Calculated properties

* SrCu3Sn4O12 (space group Im-3): DFT-PBE highest spin moment of any atom 0.608 μB